PET-OMAD-S (machine-learned potential) run on CsHF (C2/m) finished: volume = 22.5 Å³ per atom